Calculated properties

WMoS4, isolated sheet, uniaxial strain of +0.75% in the sheet plane, transverse to the shortest primitive vector by HSE06 → conduction band minimum below the vacuum level 4.12 eV
SnZrF6, isolated sheet, isotropic in-plane strain of -0.5% by HSE06@PBE → conduction band minimum below the vacuum level 1.32 eV
vanadium diselenide, isolated sheet, in the unit cell of NbSe2 by MS2 → conduction band minimum below the vacuum level 5.65 eV
GeSb2SeTe3, sheet, -2.4% biaxial strain in its plane by PBEsol (remark: doubtful) → conduction band minimum below the vacuum level 4.33 eV
Bi4Sb2Te9, isolated sheet, isotropic in-plane strain of +1% by PBEsol → conduction band minimum below the vacuum level 4.55 eV
CdBi2S4, isolated sheet by HSEsol → conduction band minimum below the vacuum level 4.99 eV
MnBi2Te4, isolated sheet, isotropic in-plane strain of +3% by PBEsol → conduction band minimum below the vacuum level 4.39 eV
GeSb2S4, isolated sheet by HSE06 (remark: doubtful) → conduction band minimum below the vacuum level 5.52 eV
As2S3, sheet by r²SCAN → conduction band minimum below the vacuum level 4.57 eV
MoS2, sheet, +1.2% biaxial strain in its plane by LDA → conduction band minimum below the vacuum level 4.37 eV
NiAsS3, sheet, on the lattice of NiPS3 by revPBE (remark: doubtful) → conduction band minimum below the vacuum level 5.00 eV
BiInTe3, isolated sheet by rSCAN (remark: doubtful) → conduction band minimum below the vacuum level 4.02 eV